Calculated properties

Formula; Space group; Theory; Average volume per atom [Å³ per atom]
BaMgBeP2; #156; r2SCAN; 22
Ce2Fe15Ga2; #166; r2SCAN; 14
LiFeVO4; #74; r2SCAN; 10
LiBN2H6; #1; HSE06; 9